Calculated properties

Ti5Al11 (space group P4mm), neutral Ti-on-Al antisite (site 1 of 7), 32-atom cell by r2SCAN => mean outward NN displacement Δr around the defect -0.002 Å, max. displacement of host atoms 0.031 Å